Relaxed structures from a DFT study of interstitial H near the interface of amorphous Al2O3 on amorphous SiO2

They can include metastable forms and reference structures, such as a clean host or a free molecule. Learned potentials proposed many of the starting structures, and made any amorphous part.

A periodic cell (Al52HO148Si35, charge -1), relaxed in HSE06:
236
Lattice="11 0 0 0 11 0 0 0 24.3453" pbc="T T T"
Al 1.846 9.217 0.028
Al 5.375 1.074 0.071
Al 2.46 2.875 0.083
O 3.787 9.038 0.244
O 0.888 2.085 0.275
Si 6.984 7.511 0.304
O 4.112 2.238 0.429
Si 8.737 5.249 0.41
O 2.978 6.165 0.352
Al 5.856 4.904 0.637
O 2.204 10.83 0.812
Al 10.452 2.945 0.862
Al 0.485 0.529 1.125
O 7.518 4.442 1.157
O 5.948 6.615 1.225
Al 9.801 7.819 1.213
O 8.033 8.366 1.246
O 9.702 1.44 1.371
O 9.444 6.101 1.625
O 1.704 8.29 1.577
Al 3.678 10.256 1.607
O 5.119 0.276 1.686
O 2.566 3.559 1.725
Al 2.31 6.619 1.874
Al 4.129 2.937 2.141
O 5.334 4.164 2.123
O 10.842 3.626 2.431
O 10.433 8.598 2.603
Al 8.521 1.246 2.656
O 7.462 10.85 2.741
O 0.462 0.046 2.835
O 1.131 5.645 2.76
Al 7.399 9.113 2.867
Al 1.153 9.389 2.947
O 7.065 2.303 2.955
Al 7.056 4.156 3.001
Al 10.253 5.233 2.954
Al 5.363 6.855 2.97
O 5.793 8.515 2.986
Al 1.519 3.807 3.105
Al 5.912 0.906 3.221
O 3.593 6.638 3.192
O 3.02 9.965 3.191
O 4.387 2.011 3.613
O 8.678 4.437 3.702
O 1.612 2.154 3.918
O 6.31 5.663 3.944
O 8.359 8.372 4.113
O 9.35 1.278 4.174
Al 0.152 1.237 4.319
O 10.137 6.275 4.323
Al 10.175 8.01 4.332
O 2.746 4.193 4.356
O 0.944 8.592 4.51
Al 3.047 5.851 4.745
Al 3.845 10.364 4.677
O 5.545 10.88 4.652
Al 3.104 2.418 4.954
Al 9.074 5.16 5.354
O 10.726 2.758 5.546
O 2.958 0.587 5.588
O 3.57 8.853 5.578
O 0.215 10.928 5.611
Al 8.962 2.12 5.715
O 4.396 5.759 5.808
Al 6.201 5.951 5.792
Al 7.911 8.191 5.838
Al 1.884 8.362 5.938
O 1.968 6.62 6.029
Al 6.606 0.023 6.13
O 7.096 1.687 6.104
O 8.004 6.377 6.07
O 8.028 9.978 6.144
O 6.119 7.752 6.165
O 9.867 8.288 6.183
O 8.415 3.715 6.261
Al 1.623 0.147 6.642
O 3.503 2.996 6.633
O 10.379 5.368 6.617
Al 9.747 10.328 6.585
Al 4.754 8.602 6.84
Al 10.903 3.736 6.973
O 6.044 4.582 7.022
O 9.402 1.068 7.056
Al 4.27 4.569 7.239
O 5.627 10.091 7.213
Al 7.022 3.108 7.268
O 1.753 9.491 7.347
O 1.486 4.171 7.588
Al 9.843 6.819 7.553
Al 1.763 5.889 7.688
O 1.315 1.397 7.798
H 5.774 2.306 8.199
Al 2.472 2.821 8.278
O 3.433 5.885 8.262
O 10.267 10.308 8.303
O 0.471 6.92 8.39
Al 10.557 1.218 8.455
O 10.227 3.029 8.453
O 8.768 8.078 8.46
O 4.059 8.755 8.479
O 8.903 5.692 8.746
O 7.533 3.417 9.009
O 4.04 3.668 8.984
Al 2.476 9.348 9.006
Al 5.756 9.563 8.961
Al 8.97 9.625 9.27
O 7.358 10.341 9.303
Al 9.121 4.042 9.368
Al 7.8 6.926 9.351
O 6.264 7.835 9.543
Al 5.809 3.499 9.597
O 5.064 0.023 9.702
O 1.855 2.677 9.972
O 2.443 10.806 9.989
Al 3.667 5.233 10.053
O 1.708 5.384 10.194
Al 0.683 6.822 10.168
O 10.836 0.928 10.275
O 5.585 5.169 10.262
O 1.914 8.145 10.252
Al 6.662 0.607 10.473
Al 1.591 1.182 10.853
O 9.926 4.106 10.931
O 9.477 9.784 10.91
O 8.284 1.141 10.957
O 5.928 2.352 11
O 4.004 6.776 11.037
O 7.8 6.626 11.076
Al 5.854 6.832 11.093
O 10.331 7.191 11.141
Al 4.035 10.757 11.099
Si 9.626 0.327 11.275
Al 1.455 3.913 11.291
Si 2.954 7.893 11.557
O 3.28 4.089 11.673
O 3.7 9.234 11.833
O 5.791 10.882 11.911
O 3.101 0.904 12.089
Si 9.059 6.992 12.092
O 7.656 3.902 12.16
O 0.949 2.279 12.252
Si 9.221 4.226 12.387
Si 6.456 2.92 12.477
O 6.008 7.691 12.64
O 0.917 4.868 12.685
O 2.03 7.299 12.722
O 10.146 0.56 12.792
O 9.273 5.696 13.029
O 8.56 8.155 13.094
O 5.349 3.846 13.216
Si 3.74 3.987 13.23
Si 10.779 1.948 13.349
O 6.841 1.66 13.439
O 9.733 3.143 13.441
Si 6.107 0.202 13.456
Si 1.699 5.933 13.559
Si 3.288 1.071 13.711
Si 7.041 8.332 13.677
O 3.199 2.654 14.008
O 3.136 5.271 14.028
O 6.899 9.939 14.033
O 4.689 0.434 14.195
O 2.184 0.212 14.506
O 0.779 6.426 14.78
O 0.173 1.725 14.894
O 6.901 7.611 15.127
Si 1.095 0.632 15.618
O 0.274 10.357 16.119
Si 0.062 6.497 16.196
O 9.88 5.4 16.398
O 10.438 7.964 16.487
Si 6.858 7.774 16.719
O 1.82 1.298 16.878
O 7.178 9.358 17.056
O 1.196 6.234 17.299
O 5.428 7.286 17.295
Si 10.748 9.345 17.253
O 7.82 6.666 17.401
O 8.164 1.152 17.528
Si 8.859 5.473 17.659
O 1.735 3.708 17.841
O 8.188 3.972 17.852
Si 7.964 10.522 17.9
O 3.25 8.345 17.968
O 9.461 9.955 17.997
Si 1.925 2.163 18.208
Si 1.898 5.236 18.323
O 3.452 5.687 18.322
Si 4.246 7.115 18.347
Si 8.097 2.482 18.524
O 0.797 9.135 18.45
O 3.389 1.943 18.864
O 9.714 6.018 18.933
Si 2.267 9.02 19.051
O 0.865 1.589 19.319
O 7.142 10.59 19.29
O 6.723 2.212 19.368
O 2.804 10.467 19.466
O 9.263 2.474 19.671
O 1.117 5.334 19.749
O 4.717 7.25 19.905
Si 3.447 0.822 20.031
Si 6.494 0.796 20.147
Si 10.64 5.798 20.243
O 2.305 8.048 20.342
O 4.947 0.566 20.436
Si 0.928 1.403 20.942
Si 9.619 3.147 21.113
O 9.784 4.721 21.067
Si 3.642 7.526 21.106
O 2.524 1.35 21.28
O 10.812 6.989 21.293
O 0.288 0.081 21.604
O 7.165 0.716 21.585
O 0.065 2.593 21.588
O 3.343 6.251 22.017
O 4.253 8.731 21.981
O 8.445 2.866 22.179
O 9.835 9.116 22.272
Si 10.907 7.914 22.597
Si 7.878 1.483 22.788
Si 10.32 10.548 22.791
O 1.401 8.465 22.888
O 9.148 0.565 23.153
O 2.497 4.051 23.201
Si 4.836 9.289 23.346
O 5.033 10.854 23.281
Si 3.424 5.355 23.369
O 4.982 4.9 23.547
O 6.22 8.488 23.671
O 7.854 6.341 23.892
O 6.922 1.74 24.046
O 10.403 7.34 24.021
O 9.768 4.184 24.21
O 0.044 10.277 24.252

A periodic cell (Al52HO148Si35, charge -1), relaxed in HSE06:
236
Lattice="11 0 0 0 11 0 0 0 24.3453" pbc="T T T"
Al 1.959 9.187 0.037
Al 2.617 2.865 0.113
Al 5.518 1.034 0.226
O 1.031 2.089 0.249
Si 7.047 7.487 0.275
O 3.881 8.996 0.315
O 4.287 2.274 0.423
Si 8.806 5.24 0.364
O 3.069 6.135 0.37
Al 5.892 4.88 0.596
Al 10.57 2.941 0.784
O 2.309 10.81 0.79
Al 0.588 0.514 1.038
O 7.569 4.433 1.072
O 9.802 1.412 1.186
O 6.015 6.586 1.191
Al 9.834 7.792 1.212
O 8.077 8.353 1.227
O 9.486 6.072 1.614
O 1.727 8.249 1.566
Al 3.766 10.263 1.661
O 2.707 3.473 1.79
O 5.129 0.363 1.856
Al 2.359 6.594 1.868
O 5.382 4.192 2.11
Al 4.292 2.843 2.189
Al 8.556 1.23 2.427
O 10.915 3.595 2.381
O 10.455 8.563 2.607
O 0.525 0.004 2.747
O 7.127 2.325 2.7
O 1.182 5.612 2.747
O 7.531 10.834 2.724
Al 7.407 9.111 2.837
Al 7.107 4.135 2.913
Al 10.312 5.195 2.929
Al 5.393 6.816 2.929
O 5.812 8.479 2.931
Al 1.168 9.339 2.928
Al 1.579 3.765 3.094
O 3.621 6.607 3.208
O 2.995 9.913 3.193
Al 6.142 1.004 3.559
O 8.711 4.405 3.651
O 4.514 2.115 3.788
O 9.483 1.337 3.895
O 1.669 2.105 3.908
O 6.332 5.649 3.943
O 8.356 8.342 4.09
Al 0.203 1.179 4.188
O 10.16 6.232 4.314
Al 10.167 7.973 4.324
O 2.672 4.183 4.45
O 0.926 8.582 4.522
Al 3.783 10.333 4.678
O 5.465 10.722 4.677
Al 3.032 5.839 4.754
Al 3.12 2.418 4.984
O 7.172 1.415 5.124
Al 9.04 5.125 5.294
Al 8.906 2.075 5.417
O 10.671 2.764 5.485
O 2.914 0.568 5.615
O 3.519 8.833 5.613
O 0.144 10.931 5.568
O 4.372 5.718 5.834
Al 6.171 5.934 5.768
Al 7.873 8.158 5.795
O 7.98 6.343 6.046
Al 1.843 8.342 5.959
Al 6.596 0.053 6.081
O 8.283 3.612 6.122
O 1.939 6.599 6.059
O 6.09 7.729 6.176
O 9.827 8.239 6.181
O 7.965 9.914 6.163
Al 9.654 10.346 6.51
Al 1.541 0.143 6.618
O 10.267 5.301 6.63
O 3.475 2.977 6.703
Al 4.757 8.65 6.823
O 9.21 1.094 6.902
Al 10.831 3.683 6.939
O 6.035 4.587 7.047
O 5.637 10.119 7.232
Al 7.037 3.166 7.258
Al 4.275 4.55 7.273
H 6.257 1.735 7.373
O 1.674 9.492 7.357
Al 9.749 6.776 7.529
O 1.395 4.133 7.61
Al 1.705 5.845 7.687
O 1.198 1.411 7.762
Al 2.417 2.792 8.24
O 10.15 10.377 8.234
O 3.376 5.807 8.3
Al 10.413 1.225 8.362
O 10.051 3.01 8.408
O 0.387 6.842 8.398
O 8.757 8.052 8.504
O 4.034 8.791 8.471
O 8.715 5.643 8.722
O 7.334 3.341 9.041
O 4.202 3.622 9.004
Al 2.444 9.364 8.987
Al 5.726 9.613 8.961
Al 8.933 9.625 9.252
Al 8.974 4.015 9.364
Al 7.731 6.947 9.38
O 7.332 10.344 9.356
O 6.215 7.886 9.587
O 5.057 0.089 9.727
Al 5.777 3.627 9.871
O 1.893 2.698 9.952
O 2.421 10.829 9.962
Al 3.637 5.284 10.088
O 10.796 0.968 10.209
O 1.696 5.393 10.228
Al 0.64 6.817 10.165
O 1.859 8.163 10.233
O 5.565 5.271 10.389
Al 6.654 0.598 10.531
Al 1.549 1.197 10.799
O 9.771 4.122 10.911
O 9.489 9.81 10.874
O 8.267 1.173 10.968
O 5.891 2.371 11.132
O 7.761 6.683 11.111
O 3.956 6.838 11.051
Al 4.002 10.789 11.098
Si 9.621 0.355 11.238
Al 5.813 6.94 11.159
O 10.304 7.198 11.153
Al 1.491 3.912 11.306
Si 2.882 7.935 11.558
O 3.304 4.108 11.693
O 3.633 9.275 11.835
O 5.777 10.875 11.952
O 3.071 0.938 12.07
Si 9.034 7.023 12.112
O 0.919 2.304 12.201
O 7.58 3.936 12.265
Si 9.16 4.248 12.401
Si 6.423 2.915 12.617
O 0.902 4.863 12.679
O 1.967 7.319 12.718
O 5.973 7.735 12.722
O 10.156 0.573 12.75
O 9.249 5.718 13.04
O 8.543 8.19 13.116
Si 10.766 1.965 13.322
O 5.303 3.824 13.35
Si 3.701 3.999 13.278
O 9.713 3.153 13.419
Si 6.071 0.196 13.506
O 6.839 1.639 13.528
Si 1.653 5.947 13.559
Si 3.235 1.082 13.696
Si 7.039 8.351 13.745
O 3.108 2.663 14.006
O 3.095 5.298 14.037
O 6.862 9.949 14.109
O 4.639 0.466 14.199
O 2.134 0.197 14.461
O 0.731 6.421 14.777
O 0.155 1.73 14.865
O 6.95 7.617 15.188
Si 1.068 0.628 15.595
O 0.256 10.353 16.103
Si 0.059 6.493 16.218
O 9.892 5.387 16.443
O 10.424 7.958 16.487
O 1.819 1.294 16.836
Si 6.89 7.777 16.785
O 7.191 9.361 17.132
Si 10.755 9.338 17.248
O 1.227 6.247 17.29
O 5.455 7.286 17.332
O 7.845 6.661 17.462
O 8.17 1.152 17.552
O 1.825 3.721 17.741
Si 8.89 5.472 17.722
O 8.234 3.969 17.93
O 3.281 8.359 17.978
O 9.493 9.963 18.014
Si 7.999 10.529 17.955
Si 1.973 2.182 18.151
Si 1.938 5.229 18.296
O 3.481 5.708 18.343
Si 4.27 7.135 18.385
O 0.814 9.098 18.424
Si 8.11 2.466 18.571
O 3.44 1.932 18.789
O 9.767 6.046 18.967
Si 2.276 9.027 19.047
O 0.905 1.675 19.281
O 6.715 2.211 19.381
O 2.756 10.501 19.421
O 7.251 10.608 19.383
O 9.256 2.387 19.731
O 1.144 5.241 19.714
O 4.733 7.293 19.939
Si 3.473 0.823 19.971
Si 6.504 0.801 20.18
Si 10.693 5.731 20.261
O 4.958 0.475 20.352
O 2.326 8.082 20.354
Si 0.988 1.427 20.898
O 9.776 4.664 21.03
Si 3.656 7.57 21.144
O 2.586 1.394 21.221
Si 9.645 3.092 21.152
O 10.959 6.843 21.366
O 0.377 0.064 21.499
O 0.112 2.575 21.599
O 7.05 0.803 21.662
O 3.365 6.27 22.021
O 4.261 8.775 22.027
O 10.012 9.036 22.174
O 8.521 2.81 22.266
Si 0.04 7.843 22.614
Si 10.435 10.487 22.687
Si 7.94 1.412 22.834
O 1.535 8.379 22.917
O 9.185 0.415 22.995
O 2.583 4.039 23.223
Si 3.492 5.356 23.359
Si 4.899 9.28 23.397
O 5.122 10.84 23.412
O 5.059 4.925 23.484
O 6.281 8.449 23.629
O 7.949 6.353 23.85
O 10.48 7.339 24.038
O 0.171 10.276 24.147
O 7.106 1.601 24.181
O 9.871 4.206 24.173

A periodic cell (Al52O148Si35), relaxed in r2SCAN:
235
Lattice="11 0 0 0 11 0 0 0 24.3453" pbc="T T T"
Al 2.131 9.001 0.019
Al 2.522 2.832 0.103
Al 5.501 1.076 0.191
O 0.941 2.045 0.212
Si 7.045 7.487 0.268
O 3.968 9.005 0.304
O 4.189 2.233 0.399
Si 8.796 5.252 0.422
O 3.073 6.101 0.386
Al 5.871 4.863 0.598
O 2.2 10.681 0.685
Al 10.502 2.927 0.789
Al 0.47 0.436 0.895
O 7.546 4.445 1.117
O 9.709 1.412 1.21
O 5.984 6.593 1.171
Al 9.827 7.791 1.188
O 8.073 8.376 1.215
O 1.784 8.17 1.557
Al 3.731 10.325 1.598
O 9.451 6.099 1.683
O 5.113 0.394 1.83
O 2.591 3.356 1.827
Al 2.338 6.507 1.888
O 5.322 4.147 2.088
Al 4.22 2.808 2.177
O 10.831 3.578 2.4
Al 8.537 1.294 2.522
O 10.493 8.519 2.584
O 0.479 10.939 2.639
O 7.101 2.359 2.825
O 1.148 5.573 2.791
Al 7.428 9.132 2.812
O 7.539 10.867 2.812
Al 5.355 6.841 2.904
O 5.841 8.483 2.945
Al 1.194 9.286 2.855
Al 7.054 4.178 2.959
Al 10.241 5.177 3.003
Al 1.476 3.716 3.137
O 2.97 9.971 3.138
O 3.593 6.599 3.219
Al 6.097 1.032 3.599
O 8.647 4.463 3.698
O 4.434 2.072 3.79
O 6.25 5.655 3.915
O 9.485 1.446 4.016
Al 0.163 0.967 4.053
O 1.474 2.109 4.098
O 8.413 8.34 4.056
Al 10.219 7.937 4.294
O 2.643 4.141 4.426
O 10.23 6.191 4.452
O 0.977 8.556 4.465
Al 3.761 10.342 4.638
O 5.457 10.66 4.622
Al 2.979 5.801 4.739
Al 3.066 2.427 5.022
O 7.094 1.394 5.272
Al 9.12 5.03 5.407
Al 8.775 2.213 5.537
O 0.18 10.891 5.521
O 2.949 0.583 5.622
O 10.28 3.417 5.622
O 3.493 8.856 5.593
Al 6.113 5.955 5.739
Al 7.77 8.097 5.683
O 4.335 5.615 5.8
Al 1.829 8.362 5.948
O 7.917 6.339 5.956
Al 6.598 10.899 5.989
O 1.92 6.607 6.089
O 6.005 7.76 6.075
O 7.975 3.721 6.202
O 9.985 8.355 6.168
O 7.982 9.819 6.166
Al 9.674 10.332 6.474
Al 1.556 0.18 6.597
O 3.414 3.034 6.735
O 9.332 1.096 6.836
Al 4.716 8.671 6.817
O 10.031 5.504 7.033
O 5.631 10.126 7.22
Al 10.65 3.88 7.255
Al 4.249 4.604 7.325
O 5.974 5.004 7.367
O 1.678 9.535 7.356
Al 10.032 7.164 7.497
O 1.155 1.452 7.73
O 1.299 4.22 7.728
Al 7.413 4.154 7.749
Al 1.74 5.915 7.754
O 10.086 10.31 8.241
Al 2.357 2.849 8.275
Al 10.407 1.178 8.353
O 3.385 5.874 8.351
O 0.545 7.068 8.451
O 4.036 8.806 8.484
O 9.872 2.917 8.565
O 8.822 7.853 8.631
O 7.039 2.952 9.028
O 4.053 3.627 9.026
O 8.23 5.092 9.036
Al 2.448 9.403 8.995
Al 5.732 9.605 8.96
Al 8.883 9.544 9.278
O 7.34 10.373 9.282
Al 7.676 6.733 9.411
O 6.249 7.866 9.59
O 5.08 0.152 9.661
Al 8.743 3.37 9.9
Al 5.591 3.571 9.887
O 2.473 10.882 9.948
O 1.79 2.743 9.98
O 10.884 0.895 10.208
Al 3.593 5.337 10.159
Al 0.686 6.927 10.247
O 1.669 5.465 10.27
O 1.892 8.269 10.324
Al 6.686 0.728 10.371
O 5.524 5.242 10.427
O 8.406 1.452 10.634
Al 1.602 1.226 10.843
O 9.322 9.909 10.913
O 10.027 3.982 11.041
O 3.974 6.895 11.101
Al 4.069 10.852 11.066
Si 9.628 0.445 11.178
O 5.835 2.377 11.178
O 7.75 6.693 11.166
Al 5.824 6.958 11.216
O 10.29 7.238 11.178
Al 1.351 3.951 11.318
Si 2.935 8.023 11.631
O 3.272 4.14 11.685
O 3.726 9.357 11.869
O 5.965 10.92 11.854
O 3.141 1.023 12.019
O 7.765 3.818 12.012
Si 9.023 7.051 12.15
O 0.918 2.272 12.288
Si 9.312 4.254 12.485
Si 6.487 2.98 12.577
O 9.958 0.699 12.73
O 0.898 4.917 12.736
O 1.996 7.383 12.764
O 5.998 7.758 12.787
O 9.236 5.732 13.071
Si 3.77 4.062 13.245
O 8.57 8.208 13.17
O 5.41 3.97 13.267
Si 6.178 0.246 13.429
Si 10.743 1.961 13.4
O 6.933 1.711 13.48
O 9.755 3.212 13.603
Si 1.696 5.993 13.601
Si 3.308 1.132 13.655
Si 7.067 8.396 13.81
O 3.24 2.712 13.995
O 3.159 5.349 14.02
O 4.724 0.498 14.084
O 6.929 10.012 14.102
O 2.197 0.22 14.376
O 0.791 6.445 14.834
O 0.142 1.603 14.907
O 6.99 7.721 15.279
Si 1.161 0.554 15.582
O 0.393 10.265 16.12
Si 0.09 6.47 16.27
O 9.901 5.382 16.457
O 10.439 7.928 16.532
O 1.98 1.246 16.764
Si 6.905 7.792 16.892
O 1.236 6.163 17.349
Si 10.779 9.314 17.277
O 7.138 9.367 17.348
O 5.481 7.183 17.361
O 7.908 6.697 17.535
O 8.199 1.152 17.573
O 1.722 3.607 17.757
Si 8.929 5.475 17.764
O 8.27 3.975 17.939
O 3.198 8.1 17.905
O 9.515 9.977 18.002
Si 1.95 2.067 18.139
Si 8.024 10.56 18.075
Si 1.933 5.103 18.329
O 3.506 5.516 18.355
Si 4.264 6.967 18.373
O 0.798 9.052 18.483
Si 8.091 2.482 18.571
O 3.373 1.912 18.898
O 9.821 5.987 19.025
Si 2.305 8.909 18.97
O 0.844 1.387 19.144
O 2.956 10.359 19.125
O 6.609 2.27 19.222
O 7.39 10.76 19.567
O 9.157 2.358 19.814
O 1.175 5.126 19.765
Si 3.465 0.652 19.918
O 4.708 7.209 19.928
Si 6.46 0.957 20.182
O 4.968 0.413 20.334
Si 10.729 5.626 20.324
O 2.337 8.092 20.362
Si 0.887 1.229 20.783
O 9.76 4.593 21.107
Si 3.658 7.546 21.137
O 2.445 0.934 21.168
Si 9.767 3.006 21.187
O 10.926 0.116 21.435
O 0.333 2.621 21.361
O 0.074 6.708 21.437
O 6.832 1.411 21.657
O 4.276 8.767 22.008
O 3.348 6.274 22.051
O 9.961 8.859 22.1
O 8.981 2.505 22.502
Si 0.059 7.781 22.619
Si 10.098 10.366 22.622
Si 7.873 1.384 22.867
O 1.531 8.4 22.897
O 8.619 10.956 22.856
O 2.532 4.028 23.235
Si 4.965 9.288 23.348
Si 3.477 5.322 23.358
O 5.202 10.847 23.374
O 5.043 4.877 23.479
O 6.321 8.43 23.574
O 7.966 6.355 23.875
O 10.542 7.289 24.068
O 10.831 10.313 24.07
O 7.085 1.695 24.233
O 9.878 4.254 24.216
